- Zr4CuAl7(01-18) surface [R-3m]: DFT-r2SCAN surface formation energy 1.96 J/m2
- TlScO2 [R-3m], (0001) surface: r²SCAN+rVV10 surface formation energy 0.15 J/m2
- Co2OsGe4Te2(311) surface [P21/c], no spin: DFT-r2SCAN surface formation energy 1.02 J/m2
- Tl3Sc5O12(0001) surface [R-3]: DFT-r2SCAN surface formation energy 0.78 J/m2
- Gd2Mg3Si3O12 [I41/acd], (001) surface: DFT-r2SCAN (remark: may be polar) surface formation energy 1.58 J/m2
- Bi3Sb2Te2(001) surface [C2/m]: r²SCAN+rVV10 surface formation energy 0.35 J/m2
- Sc4Ti4WRu6Ir(331) surface [Fm-3m]: DFT-PBEsol surface formation energy 2.50 J/m2
- Zn26SnTe27 [F-43m], (110) surface: r²SCAN+rVV10 surface formation energy 0.38 J/m2